formula; symmetry; functional; result
La3InSn3; C2/m; r²SCAN; "electrons per atom (filled shells, La 5d) 2.2; band centre from the Fermi level (filled shells, La 5d) -1.68 eV; electrons per atom (filled shells, La 4f) 0.1; band centre from the Fermi level (filled shells, La 4f) -1.39 eV; electrons per atom (filled shells, In 5s) 1.1; band centre from the Fermi level (filled shells, In 5s) -5.78 eV"
Au5InSb2; P21/m; r²SCAN; "electrons per atom (filled shells, Sb 5s) 1.8; band centre from the Fermi level (filled shells, Sb 5s) -9.42 eV; electrons per atom (filled shells, Sb 5p) 3.4; band centre from the Fermi level (filled shells, Sb 5p) -3.74 eV"
UAlBa2S6; Fm-3m, #225; r²SCAN; "electrons per atom (filled shells, Ba 5p) 6.0; band centre from the valence band top (filled shells, Ba 5p) -12.80 eV; electrons per atom (filled shells, Al 3p) 1.8; electrons per atom (filled shells, U 6d) 2.9; electrons per atom (filled shells, U 5f) 2.9; band centre from the valence band top (filled shells, U 5f) -1.19 eV"
Ni5PtTe12; C2/m; r2SCAN+rVV10; "electrons per atom (filled shells, Ni 3d) 8.8; band centre from the Fermi level (filled shells, Ni 3d) -2.66 eV; electrons per atom (filled shells, Pt 5d) 8.8; band centre from the Fermi level (filled shells, Pt 5d) -4.33 eV; electrons per atom (filled shells, Te 5s) 1.9; band centre from the Fermi level (filled shells, Te 5s) -11.82 eV"
Bi3AlK6; P2_1/m, #11; r2SCAN+rVV10; "electrons per atom (filled shells, K 3p) 6.0; band centre from the valence band top (filled shells, K 3p) -15.19 eV; electrons per atom (filled shells, Al 3p) 2.0; electrons per atom (filled shells, Bi 6s) 1.7; band centre from the valence band top (filled shells, Bi 6s) -9.98 eV; electrons per atom (filled shells, Bi 6p) 4.4"
Ta(NH3)3F5; P21/c; r2SCAN+rVV10; "electrons per atom (filled shells, Ta 5d) 2.1; band centre from the valence band top (filled shells, Ta 5d) -3.48 eV; electrons per atom (filled shells, N 2p) 4.3; band centre from the valence band top (filled shells, N 2p) -3.75 eV; electrons per atom (filled shells, H 1s) 0.4; band centre from the valence band top (filled shells, H 1s) -5.08 eV"
Rb2HfTeO6; Fm-3m; r²SCAN; "electrons per atom (filled shells, Te 5p) 1.3; band centre from the valence band top (filled shells, Te 5p) -5.47 eV; electrons per atom (filled shells, O 2p) 5.1; band centre from the valence band top (filled shells, O 2p) -2.09 eV"
SnGa2Au2La; P-3m1, #164; r²SCAN; "electrons per atom (filled shells, La 5d) 2.3; band centre from the Fermi level (filled shells, La 5d) -2.69 eV; electrons per atom (filled shells, La 4f) 0.2; band centre from the Fermi level (filled shells, La 4f) -1.80 eV; electrons per atom (filled shells, Au 5d) 9.6; band centre from the Fermi level (filled shells, Au 5d) -5.11 eV"
ScHfCu10; Pmmm; r²SCAN; "electrons per atom (filled shells, Sc 3d) 1.8; band centre from the Fermi level (filled shells, Sc 3d) -2.36 eV; electrons per atom (filled shells, Hf 5d) 3.1; band centre from the Fermi level (filled shells, Hf 5d) -2.70 eV; electrons per atom (filled shells, Cu 3d) 9.7; band centre from the Fermi level (filled shells, Cu 3d) -3.32 eV"
La3AuN; Ima2; r2SCAN+rVV10; "electrons per atom (filled shells, La 5d) 2.0; band centre from the Fermi level (filled shells, La 5d) -1.86 eV; electrons per atom (filled shells, La 4f) 0.2; band centre from the Fermi level (filled shells, La 4f) -2.15 eV; electrons per atom (filled shells, Au 5d) 9.5; band centre from the Fermi level (filled shells, Au 5d) -4.73 eV"
Sc5Zn2Sb; I4/mcm; r²SCAN; "electrons per atom (filled shells, Sc 3d) 2.0; band centre from the Fermi level (filled shells, Sc 3d) -1.47 eV; electrons per atom (filled shells, Zn 3d) 9.9; band centre from the Fermi level (filled shells, Zn 3d) -7.32 eV; electrons per atom (filled shells, Sb 5s) 1.6; band centre from the Fermi level (filled shells, Sb 5s) -10.27 eV"
CsSmMo2O8; P-3m1; r²SCAN; "electrons per atom (filled shells, Cs 5p) 6.0; band centre from the valence band top (filled shells, Cs 5p) -5.38 eV; electrons per atom (filled shells, Sm 5d) 1.1; band centre from the valence band top (filled shells, Sm 5d) -2.30 eV; electrons per atom (filled shells, Mo 4d) 3.4; band centre from the valence band top (filled shells, Mo 4d) -3.11 eV"